Pt2PdIn4, (10-11)-cut slab, thickness: approx. 7 Å, indexing: ordered cell, substitution: Ga for outermost In by hybrid DFT (HSE06) -> electron work function 4.40 eV
Y3Ni2AuIn3 (10-10) [P-62m], 19.5 Å slab by hybrid DFT (HSE06) -> electron work function 3.47 eV
AlB2-type tantalum diboride (10-11) [P6/mmm], 16.6 Å slab by rev-vdW-DF2 -> electron work function 4.70 eV; vs experiment: TaB2 (P6/mmm): work function = 4.09 eV (298 K)
Mg2LaZn2 (100) [I4/mmm], 6.5 Å slab by DFT-PBEsol -> electron work function 3.36 eV
Ca2Au6Sb (10-10) [P-3m1], 22.0 Å slab by HISS -> electron work function 3.79 eV
Nb2Ru (10-10) [P-3m1], 7.8 Å slab by r2SCAN+SOC -> electron work function 3.95 eV
CaSc4Pd5, (110)-cut slab, thickness: approx. 9 Å, indexing: ordered cell, substitution: Ba for outermost Ca by hybrid DFT (HSE06) -> electron work function 3.02 eV
Ti3Ir (010) [Immm], 4.4 Å slab by HSE03 -> electron work function 4.33 eV
nickel monotelluride (11-20) [R3m], 20.7 Å slab by r2SCAN+rVV10+SOC -> electron work function 4.74 eV
LaNiGe3 [I4mm], (100) surface, 8.7 Å film by DFT (LDA) -> electron work function 4.00 eV
niobium(II) oxide, (110)-cut slab, slab thickness of about 10 Å by DFT-PBEsol -> electron work function 3.17 eV
BaAu2Al3 (110) [C2/m], 8.4 Å slab by DFT-PBEsol -> electron work function 3.37 eV
MnFe3Co [Imm2], (110) surface, 6.0 Å film by DFT-PBEsol (remark: doubtful) -> electron work function 5.19 eV
Mg2ZnN2 (100) [I4/mmm], 9.4 Å slab by DFT (LDA) -> electron work function 3.79 eV
Pt2Ni3Al5 (110) [P4/mmm], 6.3 Å slab by hybrid DFT (HSE06) -> electron work function 4.87 eV
Sc5Bi4Se, (001)-cut slab, thickness: approx. 15 Å, indexing: ordered cell, substitution: Sb for outermost Bi by DFT (LDA) -> electron work function 3.95 eV
Ag6Cu [R-3], (11-20) surface, 11.2 Å film by r2SCAN+SOC -> electron work function 4.16 eV
In4GeS3 (100) [I4/mmm], 5.6 Å slab by DFT-PBEsol -> electron work function 4.53 eV
Fe2PtNi [I-4m2], (100) surface, 7.3 Å film by vdW-DF2 -> electron work function 4.44 eV
TaIr (101) [I41/amd], 10.6 Å slab by DFT-PBEsol -> electron work function 4.90 eV
Ti2Ir3Sn2 [R3m], (11-20) surface, 6.6 Å film by DFT-PBEsol -> electron work function 4.39 eV
CoIn2 (010) [Fddd], 7.0 Å slab by DFT-PBEsol -> electron work function 4.21 eV
TaMoSi (100) [Pnma], 13.6 Å slab by DFT-PBEsol -> electron work function 3.70 eV
ordered Mg0.2Zn0.8Pt (101) [P4/mmm], 8.5 Å slab by DFT (LDA) -> electron work function 4.68 eV